Ga on the Al site adjacent to Zr on the Al site (GaAl–ZrAl) in corundum (alumina) (spin-1/2 center with charge 0 and roughly C1 symmetry) was studied in DD-PBE0 on HSE06 geometries (remark: this charge is never the stable one), where its net spin on all the Al atoms equals 0.03 electrons, its net spin on all the Ga atoms equals 0.00 electrons, its net spin on all the O atoms equals 0.26 electrons and its net spin on all the Zr atoms equals 0.71 electrons.

Within r2SCAN on HSE06 geometries, Li on the Al site adjacent to a H interstitial (Li_Al–H_i) in aluminum nitride (q = +1, S = 1, approx. Cs point group) (remark: the ground state is unsure) is found to have a net spin on all the Al atoms of 0.00 electrons, a net spin on all the H atoms of 0.01 electrons, a net spin on all the Li atoms of 0.08 electrons and a net spin on all the N atoms of 1.92 electrons.